DFT results

InSb (F-43m) with O replacing 1.56% of the Sb atoms (2.3×10²⁰ cm⁻³), periodic array of neutral dopants, at the undoped r2SCAN+rVV10 lattice, site symmetry -43m / r2SCAN (remark: not checked against measurements) / average O nearest-neighbor distance 2.342 Å / displacement Δr of O relative to the host lattice site 0.00 Å / average first-shell distance around the replaced atom in the undoped lattice 2.824 Å